Calculated properties

According to r2SCAN+rVV10, C16H26B2N2O8 [P1] has a per-atom electron population of the occupied O(2p) states of 4.8, a band center ε_2p − E_VBM of occupied O states of -2.98 eV, a per-atom electron population of the occupied N(2p) states of 3.6 and a band center ε_2p − E_VBM of occupied N states of -6.85 eV.
At the r²SCAN level, Li2AgPaS4 [P2/m] shows a mean net atomic charge of Li from Bader analysis of 0.91 e, a mean net atomic charge of Ag from Bader analysis of 0.49 e, a mean net atomic charge of Pa from Bader analysis of 2.33 e and a mean net atomic charge of S from Bader analysis of -1.16 e.
At the r²SCAN level, NbV3C2 [Imma] shows a ρλ along the worst axis of 12.3 ×10⁻¹⁶ Ω m².
According to r2SCAN+rVV10, KRhP [P4/nmm] has an average volume of potassium atoms by Bader partitioning of 34.2 Å^3, an average volume of rhodium atoms by Bader partitioning of 17.1 Å^3 and an average volume of phosphorus atoms by Bader partitioning of 25.6 Å^3.
According to r²SCAN, Sm2Rh3Ge [R-3m] has an unscreened free-carrier plasma energy ħω_p of 4.46 eV, a minimum Drude plasma frequency over polarization directions of 3.74 eV, a lowest plasmon energy of 13.03 eV, a plasmonic quality factor −ε1/ε2 at 633 nm of 0.04, a solar energy absorption of an opaque layer of 40 % and a visible light transmission (VLT) through a 10 nm film of 20 %.
At the r²SCAN level, Nb2Co2Al [P4/mbm] shows an unscreened plasma frequency of 2.79 eV, an RMS Fermi velocity of 2.94 ×10⁵ m/s, a λ × ρ0 of 19.6 ×10⁻¹⁶ Ω m², a min. plasma freq. of 2.62 eV, a ħω_p (max) of 3.10 eV and a ρλ product along the best axis of 15.5 ×10⁻¹⁶ Ω m².
According to r²SCAN, Ca2Pd4ZnSb3 [P-4m2] has a volume per atom of 21.4 Å³ per atom.
At the HSE06 level, BiPdF6 [Fm-3m] shows a maximum absolute local magnetic moment on Pd (atomic-sphere integration) of 0.73 μB.
At the r²SCAN level, LaZn4Ga3 [P4/mmm] shows a real part ε1 of the complex permittivity for 633 nm light of 8.9 and an ε2 at 633 nm of 24.
At the r²SCAN level, Mg2Rh2Ge [Immm] shows a main component Vzz of the EFG tensor at Ge of 21.7 ×10²¹ V/m², a ηQ(Ge) of 0.51, a Ge quadrupolar coupling magnitude of 103 MHz and a position of the highest-frequency peak in the germanium NQR spectrum of 16.8 MHz.
According to r²SCAN, Bi2CmO4Cl [P4/mmm] has an electron band mass of 0.30 m_e.
At the r²SCAN level, HfMnPt2 [P4/mmm] shows a total magnetic moment per atom of 1.05 μB/atom.
At the r²SCAN level, CoZn4 [I4/m] shows an average volume of cobalt atoms by Bader partitioning of 13.2 Å^3 and an average volume of zinc atoms by Bader partitioning of 12.9 Å^3.
According to r2SCAN with spin–orbit coupling, C11H10BrNO2 [P2_1] has a VB spin splitting of 1 meV and a conduction-band spin splitting Δc of 0.00 meV.
At the r2SCAN+rVV10 level, FrAgPuSe3 [Cmcm] shows an E_form of -1.31 eV atom⁻¹.
At the r²SCAN level, NaY(CN2)2 [Pbcn] shows an E_form of -0.87 eV atom⁻¹.